amorphous InGaZnO4 of low density (5.24 g/cm³), In atom (bonded to 5 O; 3.00 Å from the defect) at an O vacancy holding two H (charge 0; as two H on metals; the missing O was bonded to 2 Ga and 1 Zn; nearest metals Zn at 1.7 Å, Ga at 2.0 Å, Ga at 2.7 Å, Zn at 2.8 Å and Zn at 3.5 Å)
functional: LAK on r2SCAN geometries
remark: such values missed their lab check, which had only other elements; a learned potential made the glass; includes a lasting rearrangement of the glass
¹¹⁵In quadrupole coupling C_Q (eQV_zz/h): 227 MHz